First-principles data

Compound  Space group  System  Method  Remark  Result
zircon-type ZrSiO4  -  Ru atom occupying a Si lattice site (Ru_Si), 1 in 8  DFT-r2SCAN  -  unit cell dimension a 6.637 Å; cell parameter along the c axis 6.083 Å; average distance from the dopant site to its 4 nearest neighbors 1.850 Å; ΔV_atom/V_atom 1.976 %
EuMg2H6  P4/mmm  -  DFT-r2SCAN  -  calculated electronic gap between occupied and empty levels 0.000 eV
AgCu2SbTe4  I-42m  neutral Ag vacancy, 40-atom cell, from the pure elements  MS0  doubtful: it includes the strain energy of another functional's geometry  formation energy 0.7 eV
chalcopyrite AgInS2  I-42d  Cr atom occupying an In lattice site (Cr_In), 1 in 10  PBEsol+DMFT  -  maximum long-time d-shell magnetic moment in the paramagnetic phase 3.242 μB; largest instantaneous d-shell magnetic moment 3.446 μB